Computed values

Task: estimate the DFT-PBEsol result for a (100) slab of Zr2CSi (Pmn2_1, #31) (thickness t = 4.8 Å).
Answer: density of states within about 0.2 eV of the Fermi level 0.682 states/eV per atom

Task: estimate the DFT-PBEsol result for an Au_V^{×} center in VAu3 (I4/mmm, #139) (Au-rich case, periodic cell with 32 atoms).
Answer: formation energy 0.12 eV